{"formula": "Y2PdAuAl4", "sg": "Amm2, orthorhombic", "xc": "HSE", "density of states within about 0.2 eV of the Fermi energy [states/eV per atom]": 0.201}
{"formula": "Co2Pt2NiAl", "sg": "P4mm, tetragonal", "case": "(110) facet, 3.8 Å film", "xc": "HSE03", "remark": "doubtful", "degree of spin polarisation around EF [%]": -12.21}
{"formula": "β-indium monoselenide", "sg": "P6_3/mmc, hexagonal", "case": "Ta_In, 1 in 16", "xc": "GGA-PBEsol", "remark": "doubtful: the moment doesn't fit the electron count, so bands are partly filled on this k-mesh", "M_tot per cell [Bohr magnetons]": 1.778, "largest local magnetic moment (spin contribution) [Bohr magnetons]": 1.528}
{"formula": "Ru3Rh4Co7", "sg": "P3m1, trigonal", "xc": "GGA-PBEsol", "a-axis lattice constant [angstrom]": 2.617, "lattice constant c [angstrom]": 28.55}
{"formula": "YNiSn", "sg": "P-62m", "case": "(10-10) surface, 6.2 Å film", "xc": "optPBE-vdW", "work function φ [eV]": 3.51}
{"formula": "TaPtSe2Te2", "sg": "P-3m1, trigonal", "case": "Bi_Se, 1 in 8", "xc": "BEEF-vdW", "substitutional energy [eV]": 0.57}
{"formula": "CaPtPdIn", "sg": "F-43m, cubic", "xc": "GGA-PBEsol", "volume [Å^3/atom]": 18.5}
{"formula": "Ca2LaYGa4SiGe3", "sg": "Cm, monoclinic", "xc": "DFT-LDA", "density of states within about 0.4 eV of the Fermi energy [states/eV per atom]": 0.354}
{"formula": "Sc2CoSi2", "sg": "P4/mbm, tetragonal", "case": "neutral V_Si, 30-atom cell, from the pure elements", "xc": "SevenNet-0 (machine-learned potential)", "defect formation energy [eV]": 2.59}
{"formula": "β-lithium orthotantalate", "case": "Nb_Ta, 1 in 4", "xc": "vdW-DF", "remark": "doubtful: it includes the strain energy of another functional's geometry", "substitutional energy [eV]": 0.74}
{"formula": "Mg4Pt2Ga3", "sg": "C2/m, monoclinic", "case": "(110) facet, 8.1 Å film", "xc": "r2SCAN+D3(BJ)-ATM", "density of states within about 0.2 eV of the Fermi energy [states/eV per atom]": 0.453}
{"formula": "Mg5LaY2", "sg": "I4/mmm, tetragonal", "case": "neutral La_Y, 40-atom cell", "xc": "HISS", "density of states within about 0.4 eV of the Fermi energy [states/eV per atom]": 0.554}
{"formula": "orthorhombic LaGaO3", "sg": "Pnma", "case": "Ca substituting for La, 1 in 8", "xc": "WC", "remark": "doubtful: it includes the strain energy of another functional's geometry", "substitutional energy [eV]": 3.57}
{"formula": "Fe2Pt3Al", "sg": "Cmmm, orthorhombic", "xc": "GGA-PBEsol", "bulk modulus [GPa]": 222}
{"formula": "ordered Mg2In2.5Ga0.5", "sg": "P4/mmm, tetragonal", "case": "(101) facet, 12.8 Å film", "xc": "HSE", "remark": "doubtful: it includes the strain energy of another functional's geometry", "surface formation energy [J/m2]": 0.65}
{"formula": "Mg3Ir2Cu", "sg": "Cmmm, orthorhombic", "case": "(100) facet, 8.6 Å film", "xc": "GGA-PBEsol", "surface formation energy [J/m2]": 1.55}
{"formula": "Hf4CuP", "sg": "P4/mcc, tetragonal", "case": "(101) facet, 6.0 Å film", "xc": "HSE", "remark": "doubtful: it includes the strain energy of another functional's geometry", "surface formation energy [J/m2]": 1.94}
{"formula": "PdNi2Al3", "sg": "P4/mmm", "xc": "vdW-DF-cx", "remark": "doubtful: it includes the strain energy of another functional's geometry", "formation energy from the elements [eV/atom]": -0.73}
{"formula": "ordered In0.25Al0.75As0.5Sb0.5", "sg": "R3m, rhombohedral", "case": "(11-20) facet, 8.5 Å film", "xc": "DFT-LDA", "ionisation energy [eV]": 5.13}
{"formula": "ordered Ga0.25Al1.75NP", "sg": "Cm, monoclinic", "case": "neutral V_P (site 4 of 4), 48-atom cell", "xc": "GGA-PBEsol", "remark": "doubtful: the moment doesn't fit the electron count, so bands are partly filled on this k-mesh", "M_tot per cell [Bohr magnetons]": 0.756, "largest local magnetic moment (spin contribution) [Bohr magnetons]": 0.082}
{"formula": "Ba2Au4Ga3Sb", "sg": "P-4m2, tetragonal", "case": "Ge_Sb, 1 in 4", "xc": "r²SCAN", "a-axis lattice constant [angstrom]": 4.773, "lattice constant c [angstrom]": 10.37, "average bond length at the dopant site (4 nearest neighbors) [angstrom]": 2.654, "relative change in mean atomic volume [%]": -1.104}
{"formula": "Li2AgAsS4", "sg": "I-42m, tetragonal", "case": "(100) facet, 11.1 Å film", "xc": "r²SCAN", "surface formation energy [J/m2]": 0.51}
{"formula": "Sb6S4Se2Te3", "sg": "Cm, monoclinic", "case": "ultrathin sheet, 2 layers", "xc": "r2SCAN+rVV10", "hole effective mass (harmonic mean over directions) [m₀]": 0.510}
{"formula": "diyttrium carbide", "sg": "Fd-3m, cubic", "case": "(001) facet, 12.8 Å film", "xc": "HSE", "calculated energy gap [eV]": 0.00, "experiment": "bulk Y2C (R-3m): band gap 0 eV (metallic, no gap)"}
{"formula": "Sc4Ag2CuAl", "sg": "R-3m", "case": "(11-20) surface, 11.8 Å film", "xc": "GGA-PBEsol", "density of states within about 0.2 eV of the Fermi energy [states/eV per atom]": 0.966}
{"formula": "LaCoIr", "sg": "Imma", "case": "Pt substituting for Co, 8.33% Pt", "xc": "optB88-vdW", "density of states within about 0.4 eV of the Fermi energy [states/eV per atom]": 1.093}
{"formula": "BaZnCr2O8", "sg": "R-3, rhombohedral", "case": "neutral V_Ba, 48-atom cell, from the pure elements", "xc": "r2SCAN+rVV10", "defect formation energy [eV]": 11.95}
{"formula": "Ba2PtPd", "sg": "P2_1/m, monoclinic", "case": "(100) facet, 17.1 Å film", "xc": "r²SCAN", "calculated energy gap [eV]": 0.00}
{"formula": "MgZrN2", "sg": "Pnma, orthorhombic", "case": "Li_Mg, 1 in 8", "xc": "r²SCAN", "a-axis lattice constant [angstrom]": 6.437, "lattice constant b [angstrom]": 4.434, "lattice constant c [angstrom]": 7.443, "average bond length at the dopant site (5 nearest neighbors) [angstrom]": 2.264, "relative change in mean atomic volume [%]": -0.018}
{"formula": "InGa6AsSb6", "sg": "P1, triclinic", "xc": "rMS-RPBEl", "calculated energy gap between occupied and unoccupied states [eV]": 0.000}
{"formula": "Cu4Al3", "sg": "R3m, rhombohedral", "case": "Zn_Al (site 3 of 3), 8.33% Zn", "xc": "GGA-PBEsol", "density of states within about 0.4 eV of the Fermi energy [states/eV per atom]": 0.297}
{"formula": "Hf2SnS4Se2", "sg": "Cm, monoclinic", "case": "ultrathin sheet, 1 layer", "xc": "r2SCAN+D3(BJ)", "calculated lowest direct bandgap [eV]": 1.735}